DFT results

When an InTiSBr5(001) slab [P-1, triclinic] is calculated with the study of adsorption in HSE06+D4 (starting from r2SCAN+rVV10's structures), the ΔE_ads of H (HSE06-D4) is -0.11 eV.

When an InTiSeBr5(001) slab [P2/m, monoclinic] is calculated with the study of adsorption in HSE06+D4 (starting from r2SCAN+rVV10's structures), the ΔE_ads of H (HSE06-D4) is -0.07 eV.

We ran the study of adsorption in HSE06+D4 (starting from r2SCAN's structures) on a La2Pr2O4Se3(100) slab [Amm2, orthorhombic] and found that its ΔE_ads of H (HSE06-D4) is 0.06 eV.

We ran the study of adsorption in HSE06+D4 (starting from r2SCAN's structures) on a Cd2ZnTeO6(001) slab [P21/c, monoclinic] and found that its ΔE_ads of H (HSE06-D4) is 0.02 eV.